Computed values

formula; space group; case; functional; remark; result
ordered Hf₀.₂₅Ti₀.₇₅O₂; P1̄, triclinic; aluminum-for-hafnium substitution; r2SCAN with HSE06 band edges; -; PL band width W(300 K) for electron capture by the 0 state 0.59 eV
Sc₂SeS₂; Immm, orthorhombic; magnesium-for-scandium substitution; r2SCAN with HSE06 band edges; further charges may be stable; PL band width W(300 K) for electron capture by the 0 state 0.38 eV
gallium vanadium oxide (GaVO₄); C2/m, monoclinic; oxygen vacancy, site 4i at 0.14 0 1.0; r2SCAN with HSE06 band edges; -; PL FWHM (300 K, hole capture, initial charge +1) 0.58 eV
BaV8O21; P-1; interstitial V; r2SCAN with HSE06 band edges; further charges may be stable; PL FWHM (300 K, hole capture, initial charge +4) 0.65 eV
BeCN₂; I4̄m2, tetragonal; nitrogen vacancy; r2SCAN with HSE06 band edges; -; PL FWHM (300 K, hole capture, initial charge 0) 0.99 eV
MgBa₂B₆O₁₂; R3̄, rhombohedral; beryllium-for-boron substitution; r2SCAN with HSE06 band edges; further charges may be stable; PL band width W(300 K) for electron capture by the 0 state 0.75 eV
Lu₂SiO₅; P2₁/c, monoclinic; arsenic-for-silicon substitution; r2SCAN with HSE06 band edges; -; PL FWHM (300 K, hole capture, initial charge -1) 0.76 eV
V2O3(SeO4)2; C2/c; interstitial Li; r2SCAN with HSE06 band edges; -; PL FWHM (300 K, hole capture, initial charge 0) 0.55 eV